Computed values

compound	space group	system	functional	remark	activation energy for migration in three dimensions [eV]	energy of the highest solute–vacancy exchange transition state above the lowest-energy solute–vacancy pair [eV]
cubic NiAl	Pm-3m	Sb diffusing by the vacancy mechanism, substitutional on the Al site, paired with V_Al	RPBE on r2SCAN geometries	not checked against measurements; an upper bound; activation energies built on it missed their lab check	2.01	1.41